| Compound | Symmetry | Theory | Theoretical energy gap [eV] | experiment |
|---|---|---|---|---|
| Lu4Pt3Sb4 | P-43m | r2SCAN+rVV10 | 0.0 | - |
| K3AlH6 | P21/c | PBE | 2.9 | - |
| HgIn2SeS3 | R-3m | HSE06 with spin-orbit coupling | 1.1 | - |
| FeO | C2/c | HSE06 | 2.3 | - |
| Ba3Ca3TlBi2 | P-62m | r2SCAN+rVV10 | 0.0 | - |
| TlVCl3 | Pnma | r2SCAN+rVV10 | 2.1 | - |
| Mn2GeO4 | I-42d | r2SCAN+U | 2.3 | - |
| MgWO4 | F-43m | HSE06 | 6.6 | MgWO4 (wolframite, P2/c): band gap = 4.06 eV (direct, optical absorption) |
| NiMn2Se3 | P63/mcm | HSE06 | 1.7 | - |
| CaLuCuS3 | R3m | HSEsol | 1.8 | - |
| TaNiSn | F-43m | PBE | 0.0 | - |
| double perovskite Ba2NiMoO6 | - | HSE06 | 3.6 | - |
| LiSrInAs2 | P3m1 | r²SCAN | 0.0 | - |
| EuSiO2(OH)2 | C2 | r²SCAN | 0.7 | - |
| K2Te3 | Pmmn | HSE06 | 1.3 | - |
| Cs2S2 | Immm | evGW0 | 4.0 | - |
| TlSc(SO4)2 | P-3m1 | an optimally tuned hybrid with spin-orbit coupling | 7.9 | - |
| wurtzite MgS | P63mc | HSEsol | 4.4 | - |
| Li3EuBi2 | P-3m1 | HSE06 | 0.0 | - |
| W3O4Cl8 | P1 | HSE06 | 1.3 | - |
| Rb2Ca(SeO3)2 | R-3m | DD-r2SCANH with spin-orbit coupling | 7.7 | - |
| K2CuMnF8 | P4/m | HSE06 | 3.0 | - |
| Ba2HgO | Cmme | PBE | 0.0 | - |
| TiTaO4 | Cmmm | r²SCAN | 0.0 | - |